Calculated properties

r2SCAN+rVV10 predicts that trigonal Rb2FrH3 (P-3m1) has an E_form of -0.26 eV per atom. r2SCAN gives monoclinic Bi2CaF8 (C2/m) an E_form of -2.98 eV per atom. r2SCAN predicts that cubic MgLi7 (Fm-3m) has an E_form of -0.01 eV per atom. r2SCAN+rVV10 gives triclinic PdCu2KBr8 (P-1) an E_form of -0.58 eV per atom. r2SCAN predicts that TiMoSn (I4/mmm) has an E_form of -0.15 eV per atom. r2SCAN gives Y2MgCo (P4/mmm) an E_form of -0.14 eV per atom. r2SCAN predicts that La3Co (Cmcm) has an E_form of 0.03 eV per atom. r2SCAN gives rhombohedral Al7Au3Er (R-3c) an E_form of -0.55 eV per atom. r2SCAN gives CaNbB4 (P6/mmm) an E_form of -0.59 eV per atom. r2SCAN gives Ti12Ga3Sb (Pmmm) an E_form of -0.36 eV per atom. r2SCAN+U predicts that Na2MnF4 (Pbam) has an E_form of -2.97 eV per atom. r2SCAN predicts that rhombohedral CuPd2Ge4 (R-3m) has an E_form of -0.10 eV per atom.